First-principles data

rhombohedral LaY4 [R-3m] by r²SCAN → average volume per atom 33.9 Å³ per atom